Computed values

Calculations on the (10-10) surface plane of Er<sub>3</sub>CuGa<sub>2</sub>Al<sub>3</sub> (P-62m) with r2SCAN meta-GGA yield a surface energy of 1.42 J/m2.
With r2SCAN meta-GGA, we obtain for MoCrC (P2<sub>1</sub>/c) (without spin polarization) a density of 7.99 g/cm³, a cohesive energy of 5.57 eV/atom and a states at Fermi level of 0.723 per eV per atom.
Calculations on B2 iron monoaluminide (without spin polarization) with r2SCAN meta-GGA yield a density of 6.00 g/cm³, a cohesive energy of 4.20 eV/atom and a states at Fermi level of 1.361 per eV per atom. In experiments on FeAl (Pm-3m), the density is 5.56 g/cm³.
Calculations on Pb3Bi2S6 (C2/m) with a fit to the RPA's screening (on r2SCAN's bands) yield an inverse range of the screening of 1.20 Å⁻¹.
With DFT (PBEsol), we obtain for Ga<sub>2</sub>Al<sub>3</sub>O<sub>8</sub> (C2/m) a largest atomic moment of 0.16 μB, a magnetisation of 0.09 T, a size of the spin polarisation at Fermi level of 96 % and a lead of parallel spins over the best other order of 6 meV per magnetic atom.
Calculations on the (011) surface plane of NaSmGeO<sub>4</sub> (Pnma) with r2SCAN meta-GGA yield a surface energy of 1.17 J/m2.
Calculations on pyroxene CaZnGe<sub>2</sub>O<sub>6</sub> with r2SCAN+U, scaled to measurement yield an energy of Mn²⁺'s emission from r2SCAN+U of 1.85 eV.
Calculations on Li<sub>9</sub>BaPd<sub>3</sub> (C2/m) with r2SCAN meta-GGA yield a net magnetic moment of 0.00 μB/atom.
Calculations on the (100) surface plane of ScGeO (P4/nmm) with r2SCAN meta-GGA yield a surface energy of 1.06 J/m2.
Calculations on a neutral sulfur-site vacancy in enargite-type Cu<sub>3</sub>SbS<sub>4</sub> (S-rich chemical potentials) with HSE06+D3 yield a formation energy of 1.22 eV.
Calculations on SrCa<sub>2</sub>Sc<sub>6</sub>O<sub>12</sub> (P-3) with DD-r2SCANH with spin-orbit coupling yield a computed band gap of 5.60 eV.
Calculations on HgIn<sub>4</sub>P<sub>4</sub>S (R3m) with HSE06 hybrid DFT yield a computed least direct gap of 1.13 eV, a computed band gap with spin-orbit coupling of 1.08 eV, a density of 5.26 g/cm³ and an energy above competing phases of 6 meV/atom.